Simulation summary

* reaction Ir(MeCp)(cod)* → Ir(cod)* + (MeCp)* on Ir(111) precovered with 5.6 NH per nm², 1.61 nm² cell, cod: 1,5-cyclooctadiene: rev-vdW-DF2 (remark: the layer has a lower arrangement that the search missed; the search may have missed a lower arrangement of the layer; DFT didn't follow the whole path) breaking Ir-C bond distance at the TS 2.19 Å, ν‡ (magnitude of the imaginary frequency, fixed slab) 51 cm⁻¹, net QTAIM charge on the adsorbate in the transition state 0.01 e, ZPE difference between transition state and initial state -0.05 eV